Calculated properties

PbGe$_8$Si$_3$ (P3m1) / MACE-MPA-0 (machine-learned potential) / isotropic shear modulus μ (Hill approximation): 34.67 GPa / VRH-averaged elastic modulus E: 88.95 GPa / elastic stiffness coefficient c$_{11}$: 116.1 GPa / elastic stiffness coefficient c$_{12}$: 44.73 GPa / elastic stiffness coefficient c$_{13}$: 39.03 GPa / elastic stiffness coefficient c$_{33}$: 137.4 GPa
CoRu$_2$Pd$_3$ (R32) / hybrid DFT (HSE06) (remark: doubtful) / atomic volume: 14.5 Å³/atom